Relaxed structures from a DFT study of Al on Y's site in Y2O3 (Ia-3)

They can include metastable forms, forms that only their symmetry keeps from distorting, and reference structures, such as a clean host or a free molecule. Many lattices were held, and may come from another functional. Learned potentials proposed many of the starting structures, and made any amorphous part.

A supercell with the defect (1 Al, 48 O and 31 Y atoms), relaxed in r2SCAN:
80
Lattice="0 10.6089 0 0 0 -10.6089 -10.6089 0 0" pbc="T T T"
O -6.817 1.378 -9.562
O -3.807 3.923 -9.563
O -1.492 9.24 -9.58
O -9.109 6.663 -9.544
O -9.548 3.762 -9.27
O -6.334 9.119 -9.265
O -1.025 1.484 -9.241
O -4.258 6.799 -9.231
O -3.942 1.032 -9.131
O -6.69 4.241 -9.138
O -1.372 6.347 -9.123
O -9.221 9.582 -9.096
Y -5.301 2.649 -8.295
Y -10.601 7.965 -8.304
Y -7.607 0 -7.957
Y -8.288 5.304 -7.957
Y -2.988 5.305 -7.957
Y -2.296 10.608 -7.957
Y -10.601 2.643 -7.611
Y -5.302 7.96 -7.618
O -9.221 1.029 -6.82
O -1.372 4.261 -6.791
O -6.69 6.367 -6.776
O -3.942 9.577 -6.782
O -4.258 3.812 -6.683
O -1.025 9.122 -6.672
O -6.334 1.488 -6.649
O -9.548 6.847 -6.644
O -9.11 3.946 -6.37
O -6.817 9.23 -6.352
O -1.492 1.368 -6.334
O -3.807 6.686 -6.349
Y -10.567 0.043 -5.252
Y -7.994 2.313 -5.299
Y -2.655 2.99 -5.296
Y -5.303 5.3 -5.304
Y -0.001 5.322 -5.293
Y -7.941 7.662 -5.252
Y -2.633 8.307 -5.3
Y -5.34 10.584 -5.282
O -3.871 1.368 -4.253
O -6.809 3.915 -4.254
O -1.49 6.695 -4.257
O -9.712 1.689 -4.116
O -1.076 3.839 -3.918
O -6.348 6.793 -3.929
O -4.261 9.111 -3.918
O -8.887 9.467 -3.901
O -3.955 4.24 -3.8
O -9.225 6.404 -3.792
O -1.354 9.575 -3.803
O -6.846 0.959 -3.69
Y -5.343 2.637 -2.99
Y -10.585 7.997 -2.93
Al -8.039 0.001 -2.653
Y -3.002 0 -2.652
Y -7.62 5.304 -2.652
Y -2.318 5.304 -2.653
Y -10.585 2.611 -2.375
Y -5.343 7.972 -2.315
O -6.846 9.651 -1.614
O -1.354 1.034 -1.502
O -9.225 4.204 -1.514
O -3.956 6.37 -1.505
O -8.888 1.142 -1.404
O -4.261 1.501 -1.386
O -6.348 3.817 -1.376
O -1.076 6.767 -1.387
O -9.714 8.918 -1.188
O -6.81 6.694 -1.053
O -1.49 3.914 -1.049
O -3.871 9.241 -1.05
Y -7.941 2.946 -0.053
Y -10.568 10.566 -0.054
Y -5.34 0.025 -0.023
Y -2.633 2.302 -0.004
Y -5.304 5.309 -0.001
Y -0.001 5.287 -0.013
Y -2.655 7.618 -0.01
Y -7.994 8.296 -0.007

A supercell with the defect (1 Al, 48 O and 31 Y atoms), relaxed in HSE06:
80
Lattice="0 10.6089 0 0 0 -10.6089 -10.6089 0 0" pbc="T T T"
O -6.813 1.38 -9.56
O -3.811 3.923 -9.562
O -1.491 9.238 -9.576
O -9.112 6.662 -9.542
O -9.546 3.763 -9.268
O -6.34 9.124 -9.263
O -1.03 1.484 -9.24
O -4.255 6.796 -9.231
O -3.941 1.035 -9.134
O -6.689 4.242 -9.14
O -1.373 6.348 -9.125
O -9.222 9.579 -9.098
Y -5.301 2.649 -8.297
Y -10.602 7.965 -8.305
Y -7.608 0 -7.957
Y -2.294 0 -7.957
Y -8.291 5.304 -7.957
Y -2.991 5.305 -7.957
Y -10.602 2.644 -7.609
Y -5.301 7.96 -7.617
O -9.222 1.03 -6.816
O -1.374 4.261 -6.789
O -6.689 6.366 -6.774
O -3.942 9.574 -6.78
O -6.34 1.485 -6.651
O -4.256 3.812 -6.683
O -1.031 9.125 -6.674
O -9.546 6.846 -6.646
O -9.113 3.947 -6.372
O -3.811 6.686 -6.352
O -6.813 9.229 -6.354
O -1.491 1.371 -6.338
Y -10.573 0.049 -5.251
Y -7.999 2.311 -5.297
Y -2.653 2.996 -5.296
Y -5.301 5.299 -5.304
Y -0.001 5.324 -5.294
Y -7.936 7.655 -5.255
Y -2.632 8.308 -5.3
Y -5.339 10.584 -5.286
O -3.875 1.369 -4.253
O -6.804 3.914 -4.251
O -1.485 6.695 -4.256
O -9.719 1.69 -4.118
O -1.075 3.846 -3.918
O -6.347 6.79 -3.929
O -4.259 9.113 -3.919
O -8.893 9.467 -3.906
O -3.95 4.24 -3.803
O -9.221 6.406 -3.795
O -1.356 9.571 -3.804
O -6.849 0.966 -3.691
Y -5.34 2.64 -2.992
Y -10.583 7.997 -2.931
Al -8.042 0 -2.653
Y -3.007 0 -2.652
Y -7.615 5.304 -2.652
Y -2.31 5.304 -2.652
Y -10.583 2.612 -2.374
Y -5.34 7.969 -2.313
O -6.85 9.643 -1.614
O -1.356 1.037 -1.501
O -9.222 4.203 -1.51
O -3.95 6.369 -1.501
O -8.893 1.141 -1.398
O -4.259 1.496 -1.386
O -6.347 3.82 -1.376
O -1.075 6.762 -1.387
O -9.721 8.917 -1.186
O -6.805 6.695 -1.054
O -3.875 9.24 -1.052
O -1.485 3.914 -1.048
Y -10.573 10.56 -0.054
Y -5.339 0.025 -0.019
Y -2.632 2.3 -0.005
Y -7.935 2.954 -0.05
Y -5.302 5.31 -0.001
Y -0.001 5.285 -0.011
Y -2.653 7.613 -0.009
Y -7.999 8.298 -0.008

A supercell with the defect (1 Al, 48 O and 31 Y atoms), relaxed in PBEsol:
80
Lattice="0 10.6089 0 0 0 -10.6089 -10.6089 0 0" pbc="T T T"
O -6.807 1.381 -9.557
O -3.817 3.921 -9.562
O -1.484 9.237 -9.578
O -9.119 6.666 -9.544
O -9.547 3.773 -9.264
O -6.339 9.127 -9.263
O -1.031 1.48 -9.238
O -4.258 6.792 -9.23
O -3.939 1.034 -9.137
O -6.693 4.24 -9.143
O -1.378 6.349 -9.129
O -9.221 9.577 -9.101
Y -5.302 2.648 -8.301
Y -10.603 7.964 -8.309
Y -7.603 0 -7.957
Y -2.29 -0.001 -7.957
Y -8.298 5.304 -7.957
Y -2.997 5.305 -7.957
Y -10.604 2.644 -7.606
Y -5.302 7.961 -7.613
O -9.221 1.032 -6.812
O -1.378 4.259 -6.785
O -6.693 6.368 -6.771
O -3.939 9.574 -6.777
O -6.339 1.481 -6.651
O -4.258 3.816 -6.684
O -9.547 6.836 -6.65
O -1.031 9.128 -6.677
O -9.119 3.943 -6.371
O -3.817 6.688 -6.352
O -6.807 9.227 -6.356
O -1.484 1.371 -6.336
Y -10.571 0.046 -5.253
Y -7.995 2.309 -5.298
Y -2.655 2.998 -5.296
Y -5.304 5.3 -5.303
Y -0.003 5.322 -5.294
Y -7.938 7.651 -5.258
Y -2.633 8.312 -5.3
Y -5.338 10.584 -5.284
O -3.873 1.37 -4.253
O -6.801 3.914 -4.25
O -1.483 6.694 -4.254
O -9.698 1.672 -4.101
O -1.074 3.841 -3.918
O -6.35 6.787 -3.927
O -4.256 9.116 -3.917
O -8.9 9.452 -3.919
O -3.949 4.239 -3.807
O -9.223 6.405 -3.801
O -1.356 9.571 -3.81
O -6.841 0.964 -3.696
Y -5.34 2.638 -2.994
Y -10.583 7.997 -2.939
Al -8.059 0.001 -2.653
Y -3.008 0 -2.653
Y -7.615 5.304 -2.652
Y -2.308 5.304 -2.652
Y -10.583 2.612 -2.366
Y -5.34 7.97 -2.311
O -6.841 9.645 -1.608
O -1.356 1.038 -1.495
O -9.223 4.204 -1.505
O -3.95 6.371 -1.498
O -8.9 1.157 -1.384
O -4.256 1.493 -1.388
O -6.35 3.822 -1.378
O -1.074 6.767 -1.387
O -9.7 8.935 -1.202
O -1.483 3.914 -1.05
O -6.802 6.695 -1.055
O -3.873 9.239 -1.053
Y -10.571 10.563 -0.052
Y -5.338 0.025 -0.021
Y -2.633 2.297 -0.004
Y -7.938 2.957 -0.046
Y -5.304 5.309 -0.001
Y -0.003 5.287 -0.011
Y -2.655 7.611 -0.009
Y -7.995 8.3 -0.007

A supercell with the defect (1 Al, 48 O and 31 Y atoms), relaxed in RPBE:
80
Lattice="0 10.6089 0 0 0 -10.6089 -10.6089 0 0" pbc="T T T"
O -6.822 1.376 -9.564
O -3.804 3.925 -9.569
O -1.495 9.245 -9.586
O -9.105 6.661 -9.55
O -9.554 3.754 -9.273
O -6.331 9.113 -9.269
O -1.022 1.493 -9.243
O -4.263 6.805 -9.234
O -3.944 1.026 -9.124
O -6.689 4.245 -9.13
O -1.371 6.344 -9.116
O -9.224 9.586 -9.091
Y -5.302 2.648 -8.295
Y -10.602 7.965 -8.304
Y -7.607 0 -7.957
Y -2.296 -0.001 -7.957
Y -8.288 5.304 -7.957
Y -2.99 5.305 -7.957
Y -10.602 2.643 -7.61
Y -5.303 7.961 -7.619
O -9.224 1.023 -6.823
O -1.372 4.265 -6.798
O -6.689 6.363 -6.784
O -3.944 9.582 -6.79
O -4.263 3.804 -6.68
O -1.022 9.116 -6.671
O -6.331 1.495 -6.645
O -9.554 6.855 -6.641
O -9.106 3.948 -6.364
O -1.495 1.364 -6.327
O -3.804 6.684 -6.345
O -6.822 9.233 -6.35
Y -10.564 0.036 -5.253
Y -7.992 2.312 -5.297
Y -2.655 2.989 -5.296
Y -5.305 5.301 -5.304
Y -0.002 5.323 -5.294
Y -7.945 7.665 -5.251
Y -2.634 8.306 -5.302
Y -5.34 10.583 -5.281
O -3.86 1.365 -4.259
O -6.815 3.919 -4.257
O -1.497 6.69 -4.261
O -9.697 1.67 -4.099
O -1.069 3.83 -3.921
O -6.345 6.8 -3.932
O -4.262 9.103 -3.921
O -8.883 9.454 -3.924
O -3.956 4.244 -3.794
O -9.229 6.398 -3.786
O -1.351 9.576 -3.798
O -6.836 0.962 -3.687
Y -5.342 2.637 -2.99
Y -10.585 7.997 -2.933
Al -8.055 0.001 -2.653
Y -3 0 -2.653
Y -7.621 5.304 -2.652
Y -2.317 5.305 -2.652
Y -10.585 2.612 -2.372
Y -5.342 7.972 -2.315
O -6.837 9.648 -1.618
O -1.351 1.032 -1.507
O -9.229 4.21 -1.519
O -3.956 6.365 -1.511
O -8.884 1.154 -1.38
O -4.262 1.506 -1.384
O -6.345 3.809 -1.373
O -1.07 6.778 -1.384
O -9.7 8.936 -1.204
O -1.497 3.919 -1.043
O -6.815 6.69 -1.048
O -3.86 9.244 -1.046
Y -7.944 2.944 -0.053
Y -10.565 10.573 -0.052
Y -5.34 0.025 -0.024
Y -2.634 2.303 -0.003
Y -5.305 5.308 -0.001
Y -0.002 5.286 -0.011
Y -2.655 7.62 -0.009
Y -7.992 8.297 -0.008
